PBEsol+DMFT predicts that a (10-11) slab of Fe3Ga2 in R-3m (13.5 Å thick film) has a largest lasting moment of a d shell in the paramagnet of 2.433 μB and a largest instantaneous moment of a d shell of 2.689 μB.
vdW-DF3-opt1 predicts that a (110) slab of Pt3Au in P4/mmm (7.9 Å thick film) has a work function of 5.8 eV.
DFT (LDA) gives a (100) slab of Ta4AlSi in I422 (9.3 Å thick film) a computed band gap of 0.0 eV.
GAM predicts that ZrTiSn in I4/mmm (remark: doubtful: it includes the strain energy of another functional's geometry) has a formation energy of -0.4 eV/atom.
DFT-r2SCAN gives a neutral vacancy on the Sc sublattice (VSc) (site 1 of 2) in Sc3HfPt12 in P4/mmm (32-atom supercell, referenced to the pure elements) a formation energy of 5.6 eV.
HISS predicts that a two-dimensional crystal of AgHS in Aem2 (2L) has a computed band gap of 2.9 eV.
r2SCAN-L predicts that a neutral vacancy on the S sublattice (VS) (site 6 of 7) in MgZn7S7Te in P1 (32-atom supercell, referenced to the pure elements) (remark: doubtful: it includes the strain energy of another functional's geometry) has a formation energy of 3.9 eV.
DFT-r2SCAN predicts that a (010) slab of Ca2Pd2Bi in C2/c (8.5 Å thick film) has a mean distance to the nearest neighbour of 2.772 Å, a distance between the film's outermost nuclei of 6.853 Å and a shortest distance between two atoms of 2.644 Å.